DFT results

crystal & space group & case & functional & remark & result & experiment \\
\hline
Ru2CuAl & P4/mmm & - & HSE06 & - & electronic density of states near the Fermi level (within about 0.2 eV) 0.434 states/eV per atom; mean Fermi speed 6.643 10⁵ m/s & - \\
Hf4Fe3Zn & P4/mmm & - & mBEEF & doubtful & electronic density of states near the Fermi level (within about 0.2 eV) 0.262 states/eV per atom & - \\
CsCl-type GeTe & - & - & r2SCAN & - & electronic density of states near the Fermi level (within about 0.2 eV) 0.607 states/eV per atom; mean Fermi speed 9.725 10⁵ m/s & - \\
NaCu3S2 & R-3m & - & LDA & - & electronic density of states near the Fermi level (within about 0.2 eV) 0.104 states/eV per atom & - \\
LaPt & P6_3/mmc & - & BEEF-vdW & - & electronic density of states near the Fermi level (within about 0.2 eV) 0.572 states/eV per atom; mean Fermi speed 4.919 10⁵ m/s & - \\
MnNi5Fe2 & I4/mmm & (001) in-plane biaxial strain of -1% & r2SCAN & - & electronic density of states near the Fermi level (within about 0.2 eV) 0.492 states/eV per atom; spin polarization near E_F -48.12 %; max. atomic spin moment m_s 3.526 μB & - \\
MnFeCo3Pt3 & P4mm & - & LDA & - & electronic density of states near the Fermi level (within about 0.2 eV) 1.257 states/eV per atom; spin polarization near E_F 9.28 %; max. atomic spin moment m_s 2.775 μB & - \\
In3GaAs3Bi & P4/mmm & - & r2SCAN+rVV10 & - & electronic density of states near the Fermi level (within about 0.2 eV) 0.503 states/eV per atom & - \\
BaZnSb2 & I4/mmm & - & PBEsol & - & electronic density of states near the Fermi level (within about 0.2 eV) 0.198 states/eV per atom & - \\
Al2Ga2N3As & P3m1 & -1.2% [0001] uniaxial strain & r2SCAN & - & electronic density of states near the Fermi level (within about 0.2 eV) 0.084 states/eV per atom; energy relative to the unstrained structure 1.492 meV per atom; uniaxial stress (tension positive) -2.848 GPa & - \\
CsCl-type InLa & - & - & PBEsol & - & electronic density of states near the Fermi level (within about 0.2 eV) 0.574 states/eV per atom; mean Fermi speed 3.282 10⁵ m/s; Hill-averaged shear modulus G_H 21.09 GPa; modulus of elasticity (Hill average) 56.06 GPa; C11 64.72 GPa; C12 49.81 GPa & - \\
Fe3Al & Fm-3m & - & vdW-DF-cx & - & electronic density of states near the Fermi level (within about 0.2 eV) 0.911 states/eV per atom; mean Fermi speed 2.355 10⁵ m/s; spin polarization near E_F -38.59 %; max. atomic spin moment m_s 2.316 μB & ordered moment = 2.14 μB (ordered bcc, for Fe, Fe site with eight Fe neighbours) \\